GeGa2Te4 (R-3m, No. 166), on the lattice of GeSb2Te4 by HSE06 => theoretical band gap E_g 0.00 eV
SnGe2O6 (C2), -2.4% biaxial strain in the (001) plane by PBE => theoretical band gap E_g 2.52 eV
GaInPAs (P3m1, No. 156), +2.4% biaxial strain in the (0001) plane by LDA => theoretical band gap E_g 0.00 eV
Al2LuLaO6 (I-42m, No. 121), at 12 GPa by PBE => theoretical band gap E_g 3.98 eV
Zn3S2Se (P3m1, No. 156) by PW91 => theoretical band gap E_g 1.50 eV
Mo2W2STe7 (Pm, No. 6), -2% uniaxial strain along [100] by HSE06@PBE => theoretical band gap E_g 1.18 eV
PdCo (R-3m, No. 166), +1.5% biaxial strain in the (10-10) plane, other dimensions held by WC => theoretical band gap E_g 0.00 eV; vs observed: unstrained Pd0.5Co0.5 (alloy): band gap 0 eV (metallic, no gap)
strontium magnesium tungstate (Sr2MgWO6) (I4/m, No. 87) by r2SCAN => theoretical band gap E_g 3.45 eV; vs observed: optical gap 3.6 eV (onset of absorption, approximate)
antifluorite Li2S (Fm-3m) by HSE06 => theoretical band gap E_g 4.35 eV
GaW4S8 (F-43m, No. 216), +1.5% biaxial strain in the (001) plane, other dimensions held by vdW-DF2 => theoretical band gap E_g 0.00 eV
AlB2As3 (P-6m2), at 0.5 GPa by LDA => theoretical band gap E_g 0.00 eV
B3P2As (P3m1, No. 156) by PBE0@PBE => theoretical band gap E_g 2.42 eV
LaScB2O6 (R-3), +0.75% uniaxial strain along [11-20] by vdW-DF-C09 => theoretical band gap E_g 4.72 eV
Na2SeO3 (P321), +2.25% biaxial strain in the (0001) plane, other dimensions held by HSE06@PBE => theoretical band gap E_g 5.36 eV
TaZrAlC3 (C2/c, No. 15) by PBE => theoretical band gap E_g 0.00 eV
BiSbSeTe2, two-dimensional (2D) nanosheet, +4% biaxial strain in its plane by HSE06 => theoretical band gap E_g 0.77 eV